Simulation summary

* ordered Mg4.5Cd0.5Au3 (P-31m), large pair separation: r²SCAN minimum distance between the two cadmium atoms 4.606 angstrom
* (010) intermetallic SrInSn4 surface (Immm), 14.0 Å thick film: rVV10 E_vac − EF 4.16 eV
* intermetallic CaIr4Zn8 (I4/mmm), neutral zinc vacancy (next to 4 Ir and 6 Zn), 26 atoms/cell: r²SCAN mean radial displacement of the defect's first coordination shell (positive outward) -0.029 angstrom, displacement d_max of the most displaced host atom 0.079 angstrom
* intermetallic Nb3WMo4 (P4/mmm): r²SCAN a 3.201 angstrom, lattice constant c 12.83 angstrom
* Cd6STe5 (P3m1), gallium replacing cadmium (site 4 of 6), 1/18 substitution: r²SCAN (remark: doubtful) substitution energy E_sub 1.11 eV
* intermetallic VPd3 (P6_3/mmc): r²SCAN formation energy from the elements -0.28 eV atom⁻¹
* ordered W0.5Mo0.5Al5 (P312), tin replacing aluminum (site 1 of 5), 1/30 substitution: optB88-vdW electronic density of states near the Fermi level (within about 0.4 eV) 0.208 states/eV per atom
* calcium iron gallium oxide CaFeGaO4 (Cmcm): r²SCAN largest local spin magnetic moment μ_spin 3.830 Bohr magnetons
* copper zinc telluride Cu3ZnTe4 (P-43m), neutral copper-on-tellurium antisite defect, 32 atoms/cell: PBEsol electronic density of states near the Fermi level (within about 0.4 eV) 0.586 states/eV per atom
* cesium barium iodide Cs2BaI4 (C2/m), (010)-oriented surface, 10.1 Å thick film: LDA (remark: doubtful: it includes the strain energy of another functional's geometry) surface energy 0.22 J/m^2
* (11-20) ZrNbCAs surface (P-3m1), 6.7 Å thick film: BEEF-vdW (remark: doubtful: it includes the strain energy of another functional's geometry) surface energy 2.21 J/m^2
* intermetallic NiCuGa4 (Fmmm), zinc replacing nickel, 1/4 substitution: LDA electronic density of states near the Fermi level (within about 0.4 eV) 0.397 states/eV per atom
* (001) Ni5GeAs2 surface (Immm), 16.8 Å thick film: HISS E_vac − EF 5.35 eV
* Ni5CuAl4 (P4/mmm), (110) surface, 8.1 Å film: r²SCAN E_vac − EF 4.81 eV
* tantalum nitride Ta4N5 (I4/m): optPBE-vdW electronic density of states near the Fermi level (within about 0.4 eV) 0.207 states/eV per atom
* scandium nickel oxide Sc2Ni2O7 (Fd-3m), cobalt replacing nickel, 1/8 substitution: r²SCAN substitution energy E_sub -0.43 eV
* barium lutetium indium oxide Ba2LuInO5 (Cm): HSE06 mean atomic volume 17.5 Å³/atom
* Co3NiCu2 (P-6m2), (11-20) surface, 7.4 Å film: HISS (remark: doubtful: the cells may be in different spin or electronic states, so their differences needn't come from the stated change) electronic density of states near the Fermi level (within about 0.2 eV) 0.237 states/eV per atom, spin polarization near the Fermi level 20.34 %
* (101) PdFeOTe surface (P4/nmm), 10.5 Å thick film: HSE06 (remark: doubtful: the cells may differ in a second way, such as a distortion that only some of them made, so their differences needn't come from the stated change) E_vac − EF 4.99 eV
* intermetallic Co2Pt2Ni5 (C2/m): HISS computed E_gap 0.00 eV
* intermetallic Co2PtCu2 (Immm): r²SCAN mean atomic volume 12.1 Å³/atom
* K2NaIrH6 (Fm-3m), (110) surface, 8.5 Å film: r²SCAN valence band maximum below the vacuum level 4.34 eV
* Ti3Ni3GeSi2 (P-62m): MACE-MPA-0 (machine-learned potential) lowest optical-branch frequency at the BZ center (negative for an imaginary mode) 117.3 1/cm
* yttrium ruthenium iridium silicide YRuIrSi2 (I-4m2), neutral ruthenium vacancy, 25-atom supercell, referenced to the pure elements: optB86b-vdW (remark: doubtful: it includes the strain energy of another functional's geometry) ΔEf 2.08 eV
* platinum bismuth selenide Pt3Bi2Se2 (I2_13), lead replacing platinum, 1/12 substitution: TM (remark: doubtful: it includes the strain energy of another functional's geometry) substitution energy E_sub 1.58 eV
* (110) intermetallic Co3Cu2Al8 surface (Cmmm), 6.5 Å thick film: PBEsol surface energy 1.57 J/m^2
* hafnium zirconium oxide Hf2ZrO (Pnna), (100)-oriented surface, 8.3 Å thick film: r²SCAN mean nearest-neighbour (NN) spacing 2.227 angstrom, film thickness (nucleus to nucleus) 7.046 angstrom, shortest interatomic distance 2.165 angstrom
* LiLa2TaO6 (R-3): PBEsol mean atomic volume 12.4 Å³/atom
* La2Zr2GeO9 (C2/m), nitrogen replacing oxygen (site 3 of 7), 1/18 substitution: MACE-MPA-0 (machine-learned potential) substitution energy E_sub 4.62 eV
* Cu2Ag7 (P-31m): EAM (force field) VRH shear modulus G 35.58 GPa, aggregate Young's modulus Y (VRH) 96.74 GPa, C11 172.9 GPa, C12 90.11 GPa, C13 79.03 GPa, C33 190.9 GPa
* Bi2SSeTe (Pm): PET-OMat-S+D3(BJ) (machine-learned potential) mean atomic volume 29.2 Å³/atom
* lithium cobalt oxide Li17CoO18 (R3m), large pair separation: r²SCAN net μ_spin per cell 10 Bohr magnetons